Computed values

crystal; space group; theory; result
CdMg4S2Te3; Cm; r2SCAN; average distance between Mg and its 4 nearest neighbours 2.667 Å
orthorhombic BSe (boron monoselenide); Fmm2; rVV10; lowest q = 0 optical phonon frequency ν_opt (minus sign if imaginary) 117.7 cm-1